Task: estimate the DFT-r2SCAN result for YBiO2S (P21/m).
Answer: conduction-band density-of-states effective mass 1.5 m_0, NC (300 K) 4.5e+19 cm⁻³, energy of the next conduction band above the lowest one 0.36 eV, hole effective mass 0.68 m_0, hole density-of-states effective mass 0.92 m_0 and effective density of states in the valence band at 300 K 2.2e+19 cm⁻³

Task: estimate the DFT-r2SCAN result for monoclinic BS₃Y (P2₁/c).
Answer: conduction-band density-of-states effective mass 1.7 m_0, NC (300 K) 5.7e+19 cm⁻³, energy of the next conduction band above the lowest one 0.00 eV, hole effective mass 1.5 m_0, hole density-of-states effective mass 2.8 m_0 and effective density of states in the valence band at 300 K 1.1e+20 cm⁻³

Q: What does r2SCAN+U give for trigonal CaFeO₆Po (P3̄1c)?
A: The conduction-band density-of-states effective mass is 1.9 m_0, the NC (300 K) is 6.6e+19 cm⁻³, the separation between the lowest conduction band and the next one of the same spin is 0.00 eV, the separation between the spin-up and spin-down conduction band minima is 0.33 eV, the hole effective mass is 4.1 m_0 and the hole density-of-states effective mass is 2.9 m_0.

Task: estimate the r2SCAN+rVV10 result for monoclinic Ag₂Se₄Tl₂U (C2/m).
Answer: conduction-band density-of-states effective mass 4.7 m_0, NC (300 K) 2.6e+20 cm⁻³, separation between the lowest conduction band and the next one of the same spin 0.14 eV, separation between the spin-up and spin-down conduction band minima 0.21 eV, hole effective mass 2.1 m_0 and hole density-of-states effective mass 3.1 m_0

Task: estimate the DFT-r2SCAN result for hexagonal F₁₄Sr₄Zn₃ (P6̄2m).
Answer: conduction-band density-of-states effective mass 0.58 m_0, NC (300 K) 1.1e+19 cm⁻³, energy of the next conduction band above the lowest one 2.77 eV, hole effective mass 14 m_0, hole density-of-states effective mass 21 m_0 and effective density of states in the valence band at 300 K 2.4e+21 cm⁻³

Q: What does r2SCAN+rVV10 give for triclinic NaZn(OH)₃·3H₂O (P1̄)?
A: The conduction-band density-of-states effective mass is 0.51 m_0, the NC (300 K) is 9.2e+18 cm⁻³, the energy of the next conduction band above the lowest one is 1.35 eV, the hole effective mass is 5.4 m_0, the hole density-of-states effective mass is 5.5 m_0 and the effective density of states in the valence band at 300 K is 3.2e+20 cm⁻³.

Q: What does r2SCAN+rVV10 give for rhombohedral C₁₈H₁₂Br₅Fe₂N₆S₆ (R3)?
A: The conduction-band density-of-states effective mass is 18 m_0, the NC (300 K) is 2e+21 cm⁻³, the separation between the lowest conduction band and the next one of the same spin is 0.00 eV, the separation between the spin-up and spin-down conduction band minima is 1.54 eV, the hole density-of-states effective mass is 19 m_0 and the effective density of states in the valence band at 300 K is 2.2e+21 cm⁻³.

Q: What does r2SCAN+rVV10 give for orthorhombic C₉H₂₀N₂O₄ (Cmc2₁)?
A: The conduction-band density-of-states effective mass is 10 m_0, the NC (300 K) is 8.2e+20 cm⁻³, the energy of the next conduction band above the lowest one is 0.00 eV, the hole density-of-states effective mass is 34 m_0, the effective density of states in the valence band at 300 K is 4.9e+21 cm⁻³ and the energy spacing of the two uppermost valence bands is 0.00 eV.

Q: What does DFT-r2SCAN give for rhombohedral O₁₂PuY₆ (R3̄)?
A: The conduction-band density-of-states effective mass is 15 m_0, the NC (300 K) is 1.5e+21 cm⁻³, the separation between the lowest conduction band and the next one of the same spin is 0.00 eV, the separation between the spin-up and spin-down conduction band minima is 0.61 eV, the hole effective mass is 19 m_0 and the hole density-of-states effective mass is 9.7 m_0.

Task: estimate the r2SCAN+rVV10 result for monoclinic Cl₆KTl₅ (C2/m).
Answer: conduction-band density-of-states effective mass 0.90 m_0, NC (300 K) 2.1e+19 cm⁻³, energy of the next conduction band above the lowest one 0.82 eV, hole effective mass 0.80 m_0, hole density-of-states effective mass 1.6 m_0 and effective density of states in the valence band at 300 K 5.1e+19 cm⁻³

Q: What does DFT-r2SCAN give for Pb2HfTiO6 (I4mm)?
A: The conduction-band density-of-states effective mass is 2.4 m_0, the NC (300 K) is 9.1e+19 cm⁻³, the energy of the next conduction band above the lowest one is 0.17 eV, the hole effective mass is 0.58 m_0, the hole density-of-states effective mass is 1.0 m_0 and the effective density of states in the valence band at 300 K is 2.5e+19 cm⁻³.

Task: estimate the DFT-r2SCAN result for BaSrSi4 (Pnma).
Answer: conduction-band density-of-states effective mass 0.98 m_0, NC (300 K) 2.4e+19 cm⁻³, energy of the next conduction band above the lowest one 0.00 eV, hole effective mass 0.83 m_0, hole density-of-states effective mass 1.2 m_0 and effective density of states in the valence band at 300 K 3.3e+19 cm⁻³

Task: estimate the DFT-r2SCAN result for tetragonal F₈Ga₂RbTl (I4̄).
Answer: conduction-band density-of-states effective mass 1.2 m_0, NC (300 K) 3.4e+19 cm⁻³, energy of the next conduction band above the lowest one 1.03 eV, hole effective mass 5.0 m_0, hole density-of-states effective mass 11 m_0 and effective density of states in the valence band at 300 K 9.1e+20 cm⁻³

Task: estimate the DFT-r2SCAN result for monoclinic O₅PuSb (C2/c).
Answer: conduction-band density-of-states effective mass 5.4 m_0, NC (300 K) 3.1e+20 cm⁻³, separation between the lowest conduction band and the next one of the same spin 0.00 eV, hole density-of-states effective mass 22 m_0, effective density of states in the valence band at 300 K 2.5e+21 cm⁻³ and splitting between the top valence band and the next same-spin band 0.12 eV

Q: What does r2SCAN+rVV10 give for cubic Br₆EuFr₂Li (Fm3̄m)?
A: The conduction-band density-of-states effective mass is 5.4 m_0, the NC (300 K) is 3.2e+20 cm⁻³, the separation between the lowest conduction band and the next one of the same spin is 4.20 eV, the hole effective mass is 2.4 m_0, the hole density-of-states effective mass is 7.1 m_0 and the effective density of states in the valence band at 300 K is 4.7e+20 cm⁻³.

Q: What does DFT-r2SCAN give for monoclinic Cu₂S₂TeZr (C2/m)?
A: The conduction-band density-of-states effective mass is 0.80 m_0, the NC (300 K) is 1.8e+19 cm⁻³, the energy of the next conduction band above the lowest one is 0.49 eV, the hole effective mass is 0.60 m_0, the hole density-of-states effective mass is 1.4 m_0 and the effective density of states in the valence band at 300 K is 4.1e+19 cm⁻³.

Q: What does r2SCAN+rVV10 give for triclinic C₂₂H₁₆Cl₂CuN₈O₈ (P1̄)?
A: The conduction-band density-of-states effective mass is 16 m_0, the NC (300 K) is 1.6e+21 cm⁻³, the separation between the lowest conduction band and the next one of the same spin is 0.68 eV, the separation between the spin-up and spin-down conduction band minima is 0.64 eV, the hole density-of-states effective mass is 15 m_0 and the effective density of states in the valence band at 300 K is 1.5e+21 cm⁻³.

Q: What does r2SCAN+rVV10 give for C36H30As2N2O4Pd (P-1)?
A: The conduction-band density-of-states effective mass is 5.8 m_0, the NC (300 K) is 3.5e+20 cm⁻³, the energy of the next conduction band above the lowest one is 0.17 eV, the hole effective mass is 32 m_0, the hole density-of-states effective mass is 13 m_0 and the effective density of states in the valence band at 300 K is 1.1e+21 cm⁻³.

Q: What does DFT-r2SCAN give for tetragonal NaNpO₈W₂ (I4̄)?
A: The conduction-band density-of-states effective mass is 2.3 m_0, the NC (300 K) is 8.7e+19 cm⁻³, the separation between the lowest conduction band and the next one of the same spin is 0.11 eV, the hole effective mass is 25 m_0, the hole density-of-states effective mass is 16 m_0 and the effective density of states in the valence band at 300 K is 1.7e+21 cm⁻³.

Q: What does r2SCAN+rVV10 give for trigonal Br₆Li₂Te (P3̄1m)?
A: The conduction-band density-of-states effective mass is 3.0 m_0, the NC (300 K) is 1.3e+20 cm⁻³, the energy of the next conduction band above the lowest one is 0.00 eV, the hole effective mass is 1.6 m_0, the hole density-of-states effective mass is 2.1 m_0 and the effective density of states in the valence band at 300 K is 7.8e+19 cm⁻³.

Q: What does DFT-r2SCAN give for KNO₃ phase IV?
A: The conduction-band density-of-states effective mass is 15 m_0, the NC (300 K) is 1.4e+21 cm⁻³, the energy of the next conduction band above the lowest one is 0.00 eV, the hole effective mass is 8.3 m_0, the hole density-of-states effective mass is 13 m_0 and the effective density of states in the valence band at 300 K is 1.2e+21 cm⁻³.

Task: estimate the r2SCAN+rVV10 result for triclinic C₈H₈N₂O (P1̄).
Answer: conduction-band density-of-states effective mass 2.7 m_0, NC (300 K) 1.1e+20 cm⁻³, energy of the next conduction band above the lowest one 0.02 eV, hole effective mass 3.7 m_0, hole density-of-states effective mass 4.0 m_0 and effective density of states in the valence band at 300 K 2e+20 cm⁻³

Task: estimate the DFT-r2SCAN result for monoclinic AgO₈PuSc₂ (C2/m).
Answer: conduction-band density-of-states effective mass 1.3 m_0, NC (300 K) 3.6e+19 cm⁻³, separation between the lowest conduction band and the next one of the same spin 0.49 eV, hole effective mass 3.0 m_0, hole density-of-states effective mass 6.3 m_0 and effective density of states in the valence band at 300 K 3.9e+20 cm⁻³

Task: estimate the DFT-r2SCAN result for monoclinic AlCa₂O₆Ru (C2/m).
Answer: conduction-band density-of-states effective mass 10 m_0, NC (300 K) 8.4e+20 cm⁻³, separation between the lowest conduction band and the next one of the same spin 0.00 eV, hole effective mass 5.9 m_0, hole density-of-states effective mass 9.6 m_0 and effective density of states in the valence band at 300 K 7.4e+20 cm⁻³